DFT results

SnZn2Se2S2 in No. 3 was studied in GGA-PBEsol, where its photon energy at which the absorption coefficient reaches 10 μm⁻¹ equals 2.128 eV, its reflectance (589 nm) equals 27.97 %, its index of refraction at 589 nm equals 3.174, its extinction coefficient at 589 nm equals 0.450, its index of refraction at 193 nm equals 2.210 and its extinction coefficient at 193 nm equals 2.199.